{"compound": "clean TiN(100)", "system": "reaction [C2H5S]* + Ru(EtCp)2 → EtCp* + [C2H5S]Ru(EtCp) (Ru(EtCp)2 = bis(ethylcyclopentadienyl)ruthenium) at a full inhibitor layer of diethyl sulfide (bound by Et2S → C2H5S* + C2H5*; 2.2 per nm²), 1.78 nm² cell", "method": "optB88-vdW//r2SCAN+rVV10", "remark": "not checked against measurements", "E(adsorbed products) − E(separated reactants) [eV]": 0.50}
{"compound": "amorphous HfO₂ with 6.7 OH per 100 Å² of surface", "system": "reaction O-H* + SiMe2(nOct)(NMe2) → O-SiMe2(nOct)* + HNMe2 (SiMe2(nOct)(NMe2) = (dimethylamino)dimethyl(octyl)silane), 2.39 nm² cell, gas at 10 Pa", "method": "transition-state theory on optB88-vdW//r2SCAN+rVV10", "remark": "not checked against measurements; one patch of a glass that a learned potential made", "EA (Arrhenius) for volatile product desorption at 250 °C [eV]": 0.65, "base-10 logarithm of the product desorption rate constant in s⁻¹ at 250 °C": 10.0}
{"compound": "amorphous SiO2 with 4.1 OH per nm²", "system": "Mo(CO)6 adsorbed on a full inhibitor layer of octylphosphonic acid (bound by OctPO3H2 + OH* → PC8H18O3* + H2O; 4.1 per nm²), less one molecule per cell,, 1.45 nm² cell", "method": "r2SCAN+rVV10", "remark": "not checked against measurements; one patch of a glass that a learned potential made; the reference layer relaxed to a lower form; the slab has a lower form", "E_ads of the molecule (negative = bound) [eV]": -0.48}
{"compound": "clean Ru(0001) surface", "system": "tetrakis(dimethylamido)hafnium adsorbed on a full inhibitor layer of (diethylamino)trimethylsilane (bound by SiMe3(NEt2) → SiC7H18N* + ½ H2; 1.9 per nm²), less one molecule per cell,, 1.57 nm² cell, gas at 10 Pa", "method": "transition-state theory on optB88-vdW//r2SCAN+rVV10", "remark": "not checked against measurements; the inhibitors move aside, over an unknown barrier; with estimated vibrations", "log10 θ_mol,eq (fractional, non-reactive) at 250 °C": 0.0}
{"compound": "clean Cu(111) surface", "system": "reaction AlHMe2 → AlMe2* + H* (AlHMe2 = hydridodimethylaluminium) at a full inhibitor layer of butanethiol (bound by BuSH → C4H9S* + ½ H2; 6.1 per nm²), 1.48 nm² cell", "method": "r2SCAN+rVV10", "remark": "not checked against measurements", "E(adsorbed products) − E(separated reactants) [eV]": 0.57}
{"compound": "0.50 ML O/W(110) in the (2×1) phase (3-fold hollow sites)", "system": "RuO4 adsorbed, 1.13 nm² cell", "method": "RPBE//r2SCAN+rVV10", "remark": "not checked against measurements; a bond of the adsorbed molecule is much longer than in the gas; includes a rearrangement of the surface", "E_ads of the molecule (negative = bound) [eV]": -4.68}